## Hf₃.₇₅Sc₁.₂₅Ga₃ in P6₃/mcm, No. 193, random substitutional alloy
r²SCAN results
mean atomic volume: 20 Å³ per atom

## Gd0.75Sc0.25AlO3 in Pnma, random alloy
r²SCAN results
mean atomic volume: 10 Å³ per atom